Computed values

Compound & Space group & Theory & Lattice constant a [Å] & Lattice constant c [Å] \\
\hline
ScCu6Si2 & P4/mmm & r2SCAN & 3.813 & 8.151 \\